Simulation summary

compound; symmetry; system; method; remark; result
Si; -; Mg interstitial, ground-state configuration in each charge state; r²SCAN; -; one third of the trace of the isotropic elastic dipole tensor, Tr(P)/3, in the +1 charge state with the Fermi energy at the valence-band edge (positive if the defect expands the lattice) 7.4 eV
AlAs; -; Li interstitial, in the energetically most favorable arrangement on its migration route; GGA-PBEsol; not checked against measurements; one third of the trace of the isotropic elastic dipole tensor, Tr(P)/3, in the +1 charge state with the Fermi energy at the valence-band edge (positive if the defect expands the lattice) 3.1 eV
zinc-blende Si0.5Ge0.5; F-43m; Se incorporated on the Si sublattice, atomically ordered alloy, global-minimum geometry for each charge state q; DD-r2SCAN; not checked against measurements; one third of the trace of the isotropic elastic dipole tensor, Tr(P)/3, in the +1 charge state with the Fermi energy at the valence-band edge (positive if the defect expands the lattice) 5.2 eV
C; Fd-3m; Be on C's site, in its lowest form at each charge; r²SCAN; -; one third of the trace of the isotropic elastic dipole tensor, Tr(P)/3, in the -2 charge state with the Fermi energy at the valence-band edge (positive if the defect expands the lattice) 11.5 eV
Ag; -; substitutional Cu dopant neighboring a monovacancy, in the energetically most favorable arrangement on its migration route; r²SCAN; "a rival form or path lies close; the same calculation in PBEsol missed its lab check"; principal value of the isotropic elastic dipole tensor, P (positive = expansive) -7.2 eV
Ge; -; Al interstitial, in the energetically most favorable arrangement on its migration route; GGA-PBEsol; the same calculation in r2SCAN missed its lab check; one third of the trace of the isotropic elastic dipole tensor, Tr(P)/3, in the +1 charge state with the Fermi energy at the valence-band edge (positive if the defect expands the lattice) 9.6 eV
Al; -; substitutional Au dopant; RPBE; the same calculation in PBEsol missed its lab check; principal value of the isotropic elastic dipole tensor, P (positive = expansive) 0.0 eV
fluorite-type NiSi2; -; F interstitial, in the energetically most favorable arrangement on its migration route; r²SCAN; not checked against measurements; principal value of the isotropic elastic dipole tensor, P (positive = expansive) 5.5 eV